First-principles data

r2SCAN meta-GGA predicts that Cu2Ba2Te2Se in C2/m, #12 has a calculated minimum direct energy gap of 1.419 eV.
HSE06 hybrid DFT predicts that Pd12TiSc3 in P-3m1, #164 has an electronic DOS in a window of about ±0.4 eV centered on the Fermi energy of 0.391 states/eV per atom.
rVV10 predicts that NbMoS4 in Pmmn, #59 has an E_form of -1.1 eV/atom.
Measurements on unstrained C (diamond, Fd-3m) find a refractive index of 2.42 (average index). rev-vdW-DF2 predicts that rhombohedral graphite (C) (+2% axial strain along [0001] at fixed cross-section) has a reflectivity at 589 nm of 27.76 %, an optical constant n at 589 nm of 2.557, an optical constant k at λ = 589 nm of 1.227, an optical constant n at 193 nm of 0.945 and an optical constant k at λ = 193 nm of 0.415.